Computed values

PBEsol predicts that Si2GeO6 [C222, #21] (+1.6% uniaxial deformation along [100]) has a theoretical minimum direct energy gap of 4.524 eV.